Relaxed structures from a DFT study of O on Sb's site at the Al core of the 90° Shockley partial in AlSb (F-43m)

They can include metastable forms and reference structures, such as a clean host or a free molecule. Learned potentials proposed many of the starting structures, and made any amorphous part.

The defect in the dipole's cell (Al288OSb287, charge +1), relaxed in r2SCAN:
576
Lattice="21.3824 -21.4636 0.0156 23.9224 21.4636 -0.0279 0 0 17.4789" pbc="T T T"
Sb 22.271 -18.34 0.027
Al 24.774 -17.438 0.036
Sb 24.645 -14.761 0.028
Sb 17.073 -14.738 0.017
Al 19.604 -13.846 0.022
Al 27.13 -13.822 0.021
Sb 11.959 -11.162 0.025
Sb 19.564 -11.165 0.013
Sb 27.099 -11.16 0.013
Al 22.092 -10.278 0.014
Sb 22.128 -7.599 0.006
Sb 29.628 -7.633 0.002
Al 32.135 -6.76 0.019
Al 24.652 -6.703 0.005
Al 9.389 -6.626 0.018
Sb 32.193 -4.083 0.018
Sb 24.782 -4.023 -0.004
Sb 9.315 -3.933 0.026
Al 4.171 -3.123 0.019
Al 1.228 0.449 0.039
Sb 38.591 3.092 0.016
Al 25.559 4.04 -0.01
Al 41.117 4.045 -0.002
Sb 10.82 6.539 0.039
Sb 25.688 6.716 -0.006
Sb 33.328 6.658 0.035
Sb 18.205 6.763 -0.008
Al 20.71 7.63 -0.007
Al 28.226 7.608 0.003
Al 35.872 7.589 0.005
Sb 20.727 10.29 -0.001
Sb 28.272 10.291 0
Al 15.724 11.108 0.02
Al 23.232 11.19 -0.007
Al 30.807 11.194 0.016
Sb 23.188 13.864 -0.008
Sb 30.788 13.886 0
Al 18.183 14.666 -0.012
Al 25.699 14.76 -0.008
Sb 25.579 17.435 -0.016
Al 20.544 18.311 -0.017
Sb 3.78 -0.458 0.111
Al 8.68 0.423 0.111
Sb 8.582 3.119 0.13
Al 11.195 3.825 0.142
Al 33.303 3.952 0.088
Sb 15.694 13.767 0.071
Al 34.714 -3.283 0.212
Al 15.153 0.745 0.271
Sb 35.245 -0.671 0.735
Al 12.77 1.174 1.227
O 12.444 3.085 1.31
Al 14.04 3.911 1.84
Sb 37.89 -0.666 1.935
Sb 13.331 -3.85 2.033
Al 13.259 -6.567 2.125
Al 15.976 -3.059 2.143
Sb 31.342 -0.504 2.124
Al 26.47 0.463 2.099
Al 7.109 4.089 2.137
Sb 14.333 6.597 2.145
Al 9.484 7.596 2.094
Sb 18.497 -18.318 2.2
Al 21.014 -17.418 2.207
Sb 20.878 -14.746 2.204
Sb 28.372 -14.724 2.194
Al 15.757 -13.877 2.202
Al 23.391 -13.854 2.205
Sb 15.75 -11.172 2.192
Sb 23.347 -11.18 2.196
Sb 30.844 -11.211 2.166
Al 33.354 -10.366 2.173
Al 18.293 -10.273 2.2
Al 25.855 -10.28 2.197
Al 10.696 -10.216 2.213
Sb 33.338 -7.719 2.185
Sb 18.334 -7.584 2.197
Sb 25.884 -7.609 2.188
Sb 10.71 -7.497 2.201
Al 20.879 -6.702 2.192
Al 28.398 -6.732 2.181
Sb 28.496 -4.054 2.175
Sb 5.487 -3.996 2.21
Sb 21.013 -4.022 2.188
Al 38.257 -3.309 2.189
Al 31.004 -3.181 2.197
Al 23.557 -3.115 2.177
Al 8.01 -3.045 2.249
Sb 16.511 -0.434 2.235
Sb 23.908 -0.448 2.155
Al 19.017 0.44 2.191
Al 42.789 0.477 2.159
Sb 4.651 3.113 2.197
Sb 19.276 3.115 2.165
Sb 26.833 3.128 2.162
Al 37.186 3.902 2.198
Al 21.792 4.025 2.178
Al 29.413 4.002 2.176
Sb 37.136 6.623 2.182
Sb 21.922 6.698 2.175
Sb 29.506 6.692 2.181
Al 16.871 7.501 2.171
Al 24.438 7.612 2.18
Al 32.062 7.572 2.229
Sb 16.928 10.18 2.198
Sb 24.481 10.29 2.18
Sb 32.094 10.283 2.2
Al 19.432 11.113 2.182
Al 27.004 11.193 2.183
Sb 19.411 13.792 2.186
Sb 26.979 13.875 2.179
Al 21.905 14.72 2.177
Al 29.504 14.786 2.186
Sb 21.79 17.399 2.168
Al 24.28 18.319 2.168
Sb 23.923 20.994 2.182
Al 35.832 -6.865 2.295
Al 5.098 0.45 2.27
Sb 34.537 3.039 2.323
Sb 35.793 -4.214 2.424
Sb 7.694 -0.377 2.446
Al 33.789 0.458 2.657
Sb 12.663 -0.161 3.773
Sb 15.335 3.118 4.129
Al 12.12 -2.835 4.194
Al 38.903 0.458 4.238
Sb 14.508 -7.5 4.336
Sb 27.59 -0.46 4.322
Sb 41.488 -0.462 4.282
Al 30.095 0.461 4.252
Al 17.908 3.998 4.265
Al 25.573 4.032 4.35
Al 41.114 4.036 4.349
Sb 18.131 6.661 4.349
Sb 10.705 6.906 4.347
Al 13.252 7.622 4.346
Al 20.649 7.568 4.347
Al 20.544 18.332 4.346
Sb 22.273 -18.334 4.39
Al 24.776 -17.431 4.394
Sb 24.635 -14.763 4.393
Sb 17.071 -14.749 4.381
Al 19.603 -13.856 4.386
Al 27.129 -13.863 4.394
Sb 11.961 -11.172 4.389
Sb 19.569 -11.177 4.378
Sb 27.08 -11.201 4.381
Al 22.096 -10.287 4.38
Al 29.587 -10.345 4.356
Al 14.488 -10.215 4.367
Sb 29.58 -7.689 4.364
Sb 22.133 -7.61 4.37
Al 32.097 -6.899 4.369
Al 24.653 -6.707 4.37
Al 17.075 -6.648 4.377
Al 9.456 -6.524 4.391
Sb 32.09 -4.263 4.359
Sb 39.481 -4.109 4.401
Sb 17.172 -3.959 4.379
Sb 24.779 -4.032 4.358
Sb 9.479 -3.782 4.393
Al 4.14 -3.137 4.386
Al 19.763 -3.107 4.369
Al 27.301 -3.134 4.356
Sb 3.77 -0.465 4.392
Sb 20.136 -0.444 4.427
Al 15.194 0.445 4.368
Al 1.245 0.458 4.365
Al 22.699 0.452 4.372
Sb 23.032 3.12 4.352
Sb 30.666 3.095 4.387
Sb 38.569 3.119 4.363
Sb 8.191 3.207 4.389
Sb 33.325 6.647 4.441
Sb 25.702 6.713 4.356
Al 28.239 7.617 4.361
Al 35.875 7.575 4.375
Sb 20.696 10.24 4.359
Sb 13.214 10.271 4.356
Sb 28.293 10.309 4.363
Al 15.73 11.098 4.389
Al 23.203 11.161 4.361
Al 30.83 11.232 4.376
Sb 15.712 13.746 4.438
Sb 23.17 13.838 4.361
Sb 30.842 13.941 4.365
Al 18.184 14.685 4.379
Al 25.68 14.742 4.36
Sb 25.556 17.417 4.354
Al 33.292 3.939 4.508
Al 34.51 -3.308 4.602
Al 8.794 0.616 4.752
Al 10.437 4.391 4.867
Sb 34.007 -0.685 5.141
Al 11.152 0.651 5.802
Sb 31.348 -0.675 6.306
Al 14.403 4.061 6.438
Sb 15.773 -11.142 6.547
Sb 18.351 -7.584 6.546
Al 13.244 -6.539 6.515
Sb 28.445 -4.105 6.55
Sb 21.027 -4.029 6.54
Sb 13.282 -3.805 6.471
Al 30.956 -3.306 6.532
Al 23.57 -3.123 6.546
Sb 23.928 -0.459 6.546
Sb 37.901 -0.51 6.475
Al 26.454 0.474 6.53
Al 42.774 0.463 6.473
Sb 19.177 3.114 6.465
Sb 26.816 3.137 6.542
Al 21.729 4.007 6.5
Al 29.379 4.032 6.545
Sb 14.435 6.715 6.53
Sb 21.898 6.684 6.53
Al 16.945 7.578 6.547
Al 24.423 7.592 6.535
Sb 24.47 10.272 6.542
Al 19.467 11.131 6.548
Al 26.994 11.172 6.545
Sb 19.438 13.797 6.55
Sb 26.962 13.852 6.543
Al 21.92 14.744 6.544
Al 29.485 14.755 6.544
Sb 21.801 17.424 6.534
Al 24.292 18.337 6.539
Sb 23.952 21.015 6.523
Sb 18.473 -18.329 6.566
Al 20.998 -17.431 6.576
Sb 20.867 -14.756 6.576
Sb 28.354 -14.722 6.602
Al 23.382 -13.867 6.582
Al 15.803 -13.832 6.567
Sb 23.337 -11.192 6.571
Sb 30.825 -11.145 6.57
Al 18.314 -10.264 6.561
Al 25.845 -10.295 6.566
Al 33.351 -10.341 6.566
Al 10.698 -10.223 6.572
Sb 33.338 -7.69 6.577
Sb 25.865 -7.627 6.559
Sb 10.708 -7.506 6.568
Al 35.843 -6.855 6.633
Al 28.378 -6.771 6.554
Al 20.893 -6.704 6.555
Sb 5.458 -4.033 6.562
Al 38.222 -3.193 6.564
Al 7.971 -3.072 6.567
Al 15.911 -3.022 6.574
Al 4.866 0.441 6.629
Al 18.794 0.453 6.583
Sb 4.586 3.12 6.588
Sb 11.925 3.129 6.553
Al 37.286 4.025 6.585
Al 7.046 4.081 6.64
Sb 29.493 6.714 6.554
Sb 37.196 6.71 6.559
Al 32.044 7.602 6.596
Al 9.447 7.676 6.588
Sb 16.964 10.238 6.575
Sb 32.087 10.302 6.567
Sb 35.808 -4.202 6.714
Sb 7.346 -0.458 6.706
Sb 16.175 -0.351 6.719
Sb 34.746 3.091 6.699
Al 35.471 0.503 7.02
Sb 11.146 -0.432 8.308
Al 11.796 -3.031 8.613
Al 30.353 0.455 8.609
Al 39.152 0.451 8.607
Al 14.494 -10.236 8.727
Sb 22.131 -7.602 8.749
Sb 14.527 -7.534 8.681
Al 17.09 -6.681 8.728
Al 24.656 -6.707 8.75
Sb 39.477 -4.129 8.722
Sb 17.216 -4.004 8.708
Sb 24.784 -4.026 8.739
Al 19.785 -3.121 8.72
Al 27.313 -3.128 8.735
Sb 20.146 -0.458 8.698
Sb 27.761 -0.463 8.653
Sb 41.657 -0.465 8.695
Al 22.677 0.459 8.699
Sb 22.993 3.126 8.69
Sb 30.696 3.113 8.704
Sb 15.621 3.258 8.661
Al 25.541 4.035 8.711
Al 41.128 4.047 8.743
Al 10.73 4.112 8.739
Al 18.116 4.077 8.699
Sb 18.202 6.731 8.729
Sb 25.679 6.71 8.725
Sb 10.718 6.762 8.724
Al 13.224 7.61 8.72
Al 20.703 7.613 8.725
Al 28.218 7.599 8.738
Al 35.873 7.589 8.743
Sb 13.218 10.256 8.723
Sb 20.726 10.28 8.736
Sb 28.262 10.281 8.737
Al 23.23 11.185 8.729
Sb 23.187 13.861 8.73
Sb 30.769 13.864 8.738
Al 18.187 14.673 8.727
Al 25.697 14.759 8.73
Sb 25.578 17.436 8.725
Al 20.547 18.316 8.724
Sb 22.251 -18.338 8.772
Al 24.746 -17.431 8.794
Sb 24.634 -14.757 8.773
Sb 17.078 -14.736 8.759
Al 19.61 -13.847 8.767
Al 27.118 -13.819 8.779
Sb 11.959 -11.162 8.761
Sb 19.569 -11.165 8.755
Sb 27.093 -11.157 8.758
Al 22.098 -10.281 8.759
Al 29.597 -10.271 8.763
Sb 29.623 -7.61 8.751
Al 32.138 -6.76 8.757
Al 9.369 -6.665 8.758
Sb 32.195 -4.082 8.757
Sb 9.277 -3.986 8.762
Al 4.17 -3.122 8.763
Al 8.658 0.422 8.832
Al 1.222 0.453 8.783
Sb 8.3 3.112 8.776
Sb 38.599 3.096 8.758
Al 33.304 3.951 8.827
Sb 33.328 6.656 8.774
Al 15.725 11.12 8.761
Al 30.796 11.178 8.754
Sb 15.695 13.778 8.809
Sb 3.77 -0.456 8.863
Al 34.715 -3.281 8.951
Al 15.088 0.671 9.029
Sb 35.246 -0.669 9.473
Al 12.739 0.655 10.147
Sb 13.323 -3.892 10.744
Sb 37.891 -0.662 10.674
Al 13.261 -6.595 10.85
Al 26.464 0.463 10.834
Al 14.395 4.156 10.832
Sb 28.373 -14.727 10.941
Al 15.756 -13.871 10.94
Sb 15.745 -11.163 10.925
Sb 23.353 -11.183 10.945
Sb 30.835 -11.181 10.931
Al 33.352 -10.357 10.921
Al 18.291 -10.27 10.937
Sb 33.34 -7.712 10.925
Sb 18.328 -7.58 10.932
Sb 25.887 -7.613 10.936
Sb 10.706 -7.514 10.939
Al 20.874 -6.698 10.929
Al 28.401 -6.739 10.945
Sb 28.497 -4.059 10.925
Sb 21.005 -4.016 10.922
Al 38.259 -3.305 10.928
Al 31.005 -3.184 10.938
Al 15.968 -3.07 10.879
Al 23.551 -3.112 10.914
Sb 31.341 -0.506 10.864
Sb 23.9 -0.444 10.886
Al 19.045 0.442 10.93
Al 42.794 0.481 10.905
Sb 19.301 3.115 10.88
Sb 26.821 3.128 10.889
Sb 11.959 3.156 10.858
Al 37.188 3.904 10.937
Al 21.808 4.026 10.897
Al 29.405 3.999 10.909
Al 7.068 4.08 10.938
Sb 37.136 6.625 10.921
Sb 21.928 6.701 10.909
Sb 29.5 6.689 10.917
Sb 14.462 6.793 10.914
Al 9.477 7.635 10.91
Al 16.974 7.611 10.915
Al 24.441 7.614 10.915
Sb 16.98 10.264 10.939
Sb 24.484 10.292 10.918
Sb 32.089 10.275 10.939
Al 19.476 11.162 10.922
Al 27.005 11.194 10.921
Sb 19.432 13.829 10.925
Sb 26.979 13.876 10.919
Al 21.924 14.742 10.917
Al 29.504 14.787 10.927
Sb 21.802 17.416 10.909
Al 24.29 18.332 10.911
Sb 23.93 21.005 10.933
Sb 18.508 -18.313 10.951
Al 21.03 -17.416 10.972
Sb 20.884 -14.744 10.953
Al 23.399 -13.858 10.964
Al 25.863 -10.286 10.954
Al 10.693 -10.227 10.951
Al 35.834 -6.859 11.036
Sb 5.492 -3.993 10.954
Al 8.019 -3.045 10.99
Sb 16.551 -0.451 10.957
Al 5.106 0.457 11.015
Sb 4.616 3.113 10.958
Al 32.057 7.566 10.967
Sb 34.537 3.039 11.063
Sb 35.795 -4.208 11.165
Sb 7.706 -0.372 11.181
Al 33.788 0.457 11.396
Sb 12.782 -0.42 12.667
Al 12.165 -3.011 12.992
Sb 41.487 -0.458 13.023
Al 30.091 0.461 12.99
Al 38.902 0.46 12.979
Sb 15.593 3.102 12.965
Sb 24.654 -14.768 13.15
Sb 17.069 -14.744 13.121
Al 19.602 -13.853 13.129
Sb 11.959 -11.175 13.13
Sb 19.566 -11.174 13.118
Sb 27.093 -11.215 13.136
Al 29.606 -10.375 13.149
Al 22.093 -10.284 13.122
Al 14.485 -10.215 13.107
Sb 29.587 -7.712 13.128
Sb 22.129 -7.606 13.109
Sb 14.502 -7.502 13.08
Al 32.096 -6.901 13.114
Al 17.07 -6.651 13.117
Al 24.65 -6.704 13.111
Al 9.452 -6.54 13.13
Sb 32.089 -4.265 13.101
Sb 39.483 -4.101 13.142
Sb 17.168 -3.963 13.117
Sb 24.775 -4.028 13.096
Sb 9.483 -3.808 13.137
Al 4.152 -3.128 13.132
Al 19.76 -3.105 13.107
Al 27.297 -3.129 13.098
Sb 3.789 -0.455 13.146
Sb 27.584 -0.456 13.061
Al 15.282 0.42 13.116
Al 1.262 0.464 13.115
Al 22.708 0.457 13.113
Sb 23.041 3.125 13.084
Sb 30.657 3.095 13.123
Sb 38.568 3.121 13.104
Sb 8.269 3.253 13.147
Al 18.082 4.012 13.062
Al 25.578 4.034 13.084
Al 41.113 4.04 13.092
Al 10.754 4.122 13.06
Sb 18.18 6.684 13.094
Sb 25.701 6.716 13.095
Sb 10.743 6.768 13.071
Al 13.232 7.649 13.096
Al 20.685 7.586 13.094
Al 28.238 7.616 13.1
Al 35.872 7.574 13.115
Sb 13.216 10.293 13.105
Sb 20.718 10.257 13.1
Sb 28.291 10.307 13.102
Al 15.735 11.112 13.131
Al 23.221 11.173 13.103
Al 30.828 11.226 13.114
Sb 23.181 13.849 13.102
Sb 30.839 13.933 13.104
Al 18.188 14.694 13.12
Al 25.69 14.751 13.102
Sb 25.567 17.426 13.096
Al 20.547 18.337 13.086
Sb 22.307 -18.327 13.158
Al 24.823 -17.436 13.193
Al 27.155 -13.881 13.155
Sb 20.15 -0.443 13.17
Al 33.286 3.938 13.246
Sb 33.321 6.645 13.18
Sb 15.715 13.758 13.18
Al 34.509 -3.309 13.344
Al 8.837 0.659 13.456
Sb 34.004 -0.686 13.881
Al 11.202 0.636 14.517
Sb 31.345 -0.674 15.044
Al 14.46 4.044 15.145
Sb 37.897 -0.512 15.213
Al 42.775 0.464 15.213
Sb 11.988 3.13 15.181
Sb 18.474 -18.328 15.307
Al 20.999 -17.432 15.322
Sb 20.868 -14.755 15.317
Al 23.385 -13.866 15.323
Al 15.798 -13.829 15.307
Sb 30.867 -11.274 15.333
Sb 23.336 -11.191 15.31
Sb 15.768 -11.138 15.29
Al 18.309 -10.262 15.3
Al 25.845 -10.296 15.306
Al 33.345 -10.342 15.31
Al 10.696 -10.226 15.315
Sb 33.334 -7.692 15.322
Sb 18.347 -7.582 15.287
Sb 25.864 -7.627 15.298
Sb 10.709 -7.51 15.312
Al 28.378 -6.77 15.298
Al 20.889 -6.701 15.293
Al 13.253 -6.574 15.289
Sb 28.443 -4.104 15.29
Sb 5.477 -4.022 15.304
Sb 21.024 -4.026 15.278
Sb 13.305 -3.859 15.284
Al 30.955 -3.306 15.272
Al 38.219 -3.195 15.305
Al 7.992 -3.055 15.309
Al 23.567 -3.118 15.285
Al 15.924 -3.032 15.324
Sb 23.929 -0.454 15.291
Al 18.833 0.452 15.34
Al 26.453 0.481 15.271
Sb 19.278 3.109 15.261
Sb 26.813 3.143 15.284
Al 21.8 4.015 15.267
Al 29.376 4.034 15.286
Al 37.279 4.024 15.323
Sb 14.45 6.71 15.253
Sb 21.917 6.694 15.283
Sb 29.492 6.716 15.294
Sb 37.193 6.71 15.299
Al 9.549 7.504 15.335
Al 16.952 7.583 15.275
Al 24.437 7.601 15.281
Al 32.043 7.602 15.336
Sb 16.972 10.242 15.311
Sb 24.48 10.281 15.287
Sb 32.086 10.301 15.308
Al 19.473 11.137 15.285
Al 27.003 11.18 15.288
Sb 19.441 13.801 15.289
Sb 26.972 13.86 15.285
Al 21.923 14.747 15.284
Al 29.496 14.765 15.285
Sb 21.802 17.425 15.273
Al 24.293 18.338 15.278
Sb 23.953 21.015 15.262
Sb 28.405 -14.745 15.36
Al 35.84 -6.86 15.376
Sb 7.401 -0.433 15.43
Al 4.912 0.449 15.375
Sb 4.724 3.132 15.371
Sb 34.74 3.09 15.437
Al 7.232 4.068 15.433
Sb 35.806 -4.206 15.456
Sb 16.221 -0.361 15.478
Al 35.467 0.502 15.761
Sb 11.208 -0.309 17.092
Al 39.148 0.448 17.345
Al 30.354 0.457 17.348
Al 11.84 -2.944 17.396
Sb 27.762 -0.457 17.392
Sb 41.652 -0.469 17.431
Sb 30.696 3.116 17.444
Sb 15.701 3.309 17.362
Al 13.231 7.608 17.441
Al 29.615 -10.302 17.472
Al 14.495 -10.242 17.48
Sb 14.534 -7.543 17.452
Al 17.094 -6.683 17.476
Sb 39.474 -4.135 17.462
Sb 17.226 -4.007 17.458
Al 19.793 -3.126 17.468
Al 27.31 -3.119 17.47
Sb 20.159 -0.464 17.459
Al 22.687 0.46 17.452
Sb 23.018 3.126 17.465
Al 18.183 4.125 17.45
Sb 13.221 10.249 17.458
